Simulation summary

Compound & Case & Functional & Remark & net number of Rh atoms deposited per unit area per cycle at 300 °C [atoms/nm²] & net number of Rh atoms deposited per unit area per cycle at 400 °C [atoms/nm²] \\
\hline
thermal ALD of Rh on Rh(111) from Rh(cod)Cp, then N2O & doses: 10 Pa for 2 s then 100 Pa for 10 s, with 5 s purges, cod: 1,5-cyclooctadiene & a mean-field microkinetic model on rev-vdW-DF2 (worse than guessing on published processes) & this model missed its lab check; the model has no sink for the precursor's carbon, so any that stays limits growth; self-limited growth & 1.4 & 1.7 \\